{"compound": "Ca2Pt2Pd2P3", "space_group": "I-4m2", "system": "neutral antisite Pd on the P sublattice (4-fold site), 36-atom cell, from the pure elements", "method": "HSE", "remark": "doubtful: it includes the strain energy of another functional's geometry", "formation energy [eV]": 3.1}
{"compound": "Cd2Hg3Te5", "space_group": "Imm2", "system": "(100) surface, 9.2 Å film", "method": "HSE", "mean distance to the nearest neighbour [Å]": 2.780, "distance between the film's outermost nuclei [Å]": 7.457, "shortest distance between two atoms [Å]": 2.767}
{"compound": "Pb3Sn2S2Se3", "space_group": "R3m", "system": "Te substituting for S (next to 6 Pb), 1 in 8", "method": "HSE", "theoretical widest gap near the Fermi level [eV]": 0.446, "theoretical gap between filled and empty levels [eV]": 0.446}
{"compound": "Ti6PtSn2", "space_group": "P-62m", "method": "rMS-RPBEl", "density of states within about 0.4 eV of the Fermi level [states/eV per atom]": 1.021}